Compound; Symmetry; System; Theory; Remark; Result
InGa₂P₃(100) slab; C2/m, no. 12; t_film = 17.9 Å; r2SCAN+D3(BJ); -; EA 4.04 eV
high-pressure clinoenstatite (MgSiO3); C2/c; Bi substituting for Si, 1 in 8; HSE06; -; substitution energy E_sub 8.18 eV
CoPSe; Pca21; (010) surface, 11.1 Å film; PBEsol; -; EA 4.73 eV
NbPt₆Ni₂(100) slab; C2/m, no. 12; t_film = 16.5 Å; PBEsol; -; vacuum work function 5.19 eV
La₂RuFeSi₄; Amm2, no. 38; neutral antisite Fe on the Si sublattice (FeSi) (site 2 of 4), 32-atom cell, chemical potentials of the pure elements; OFR2; doubtful: it includes the strain energy of another functional's geometry; ΔEf 2.20 eV
TiV₂Ir(110) slab; F4̄3m, no. 216; t_film = 4.3 Å; PBEsol; -; DOS near EF (about ±0.2 eV) 1.129 states/eV per atom
A-site-ordered perovskite YMn₃Al₄O₁₂; -; Ge at the Mn position (GeMn), 1 out of 6; PBEsol; "not the ground state; doubtful: the moment doesn't fit the electron count, so bands are partly filled on this k-mesh"; "net spin magnetisation per cell 20.51 Bohr magnetons; highest spin moment of any atom 4.202 Bohr magnetons"
TiPd₇; Fm3̄m, no. 225; neutral Ti vacancy defect (VTi), supercell of 32 atoms; PBEsol; -; DOS near EF (about ±0.4 eV) 1.123 states/eV per atom
B2 RhIn; -; -; WC; -; DOS near EF (about ±0.4 eV) 0.515 states/eV per atom
SnSSe; C2/c, no. 15; -; HSE06+D3; -; "a-axis lattice constant 12.52 angstrom; lattice constant b 7.459 angstrom; lattice parameter c 6.458 angstrom; density ρ 5.062 g/cm^3; mean nearest-neighbour distance 2.599 angstrom; conventional unit cell angle β 90.37 deg"
Sn₃As₂S₆(101̄1) slab; P3̄, no. 147; t_film = 4.4 Å; HSE06; -; "mean nearest-neighbour distance 2.375 angstrom; z_max − z_min of the slab's atomic positions 2.858 angstrom; shortest interatomic distance d_min 2.258 angstrom"
tetradymite-type Bi2Te2Se; R-3m; As substituting for Bi, 1 in 14; HSE06+D3(BJ); -; substitution energy E_sub 0.86 eV